{"formula": "Na2PaGeSe4", "sg": "P2/m", "xc": "r²SCAN+rVV10", "volume [Å³/atom]": 25.3}
{"formula": "amorphous Sb17Se83", "xc": "r2SCAN meta-GGA", "static dielectric constant": 11.311}